Simulation summary

crystal  symmetry  system  functional  remark  result
reorganized amorphous SiO₂ surface with OH termination after HF adsorption to a coverage of 5.5 nm⁻²  -  periodic surface cell, 1.45 nm² in area  r²SCAN+rVV10  a rebuilt layer, which a real surface needn't reach; one patch of a glass that a learned potential made  number of broken back bonds in the cell 6
zinc blende InAs  F4̄3m, #216  Liᵢ, +1 charge state, excluding phonon scattering by free carriers  PBEsol (partly with r²SCAN force constants) + T-matrix and Boltzmann transport  the same calculation in r2SCAN missed its lab check on dopants that give free carriers; the defect's scattering is probably a little low; the host's gap nearly or wholly closes in this functional  threshold defect concentration (lowering the lattice thermal conductivity at 300 K by 10%) 3.9e+19 cm⁻³; threshold defect concentration (lowering the lattice thermal conductivity at 300 K by 50%) 9.7e+20 cm⁻³